crystal & symmetry & functional & result \\
\hline
MgZn3SeSTe2 & Pm & r²SCAN & lowest optical phonon at the zone centre (negative if imaginary) 46.46 cm⁻¹ \\
InAl4GaN6 & Cm & r²SCAN & mean electronic relative permittivity 4.810; long-wavelength refractive index (mean over directions) 2.193 \\